Computed values

Formula	Symmetry	Case	Method	Result
tetragonal rutile tin dioxide	-	pair made of an Al dopant on a Sn site and a Zn dopant on a Sn site, charge -2, spin 1/2, about Cs symmetry, nucleus: Zn with 5 O at 2.04 to 2.10 Å, part of the defect, 2.35 Å from the atom with the most spin	r2SCAN on HSE06 geometries	quadrupole coupling eQVzz/h of ⁶⁷Zn 11.4 MHz; net spin on the atom (in its Voronoi cell) -0.003 electrons
wurtzite ZnO	P63mc	N on O's site next to interstitial Li, charge +1, spin 1/2, about Cs symmetry, nucleus: Zn with 3 O at 1.91 to 2.08 Å, 1 N at 1.96 Å and 1 Li at 2.38 Å, 1.96 Å from the atom with the most spin, mean of 2 alike	HSE06	quadrupole coupling eQVzz/h of ⁶⁷Zn 25.8 MHz; field-gradient asymmetry η 0.84; net spin on the atom (in its Voronoi cell) 0.007 electrons; net s spin on the atom (in its PAW sphere) -0.005 electrons; net p spin on the atom (in its PAW sphere) -0.005 electrons; net d spin on the atom (in its PAW sphere) 0.015 electrons
gallium nitride	-	pair made of a Fe dopant on a Ga site and a Zn dopant on a Ga site, charge -1, spin 5/2, about Cs symmetry, nucleus: Zn with 4 N at 2.02 to 2.03 Å, part of the defect, 3.17 Å from the atom with the most spin	HSE06	quadrupole coupling eQVzz/h of ⁶⁷Zn 3.05 MHz; field-gradient asymmetry η 0.46; net spin on the atom (in its Voronoi cell) 0.011 electrons; net s spin on the atom (in its PAW sphere) 0.001 electrons; net p spin on the atom (in its PAW sphere) 0.005 electrons; net d spin on the atom (in its PAW sphere) 0.005 electrons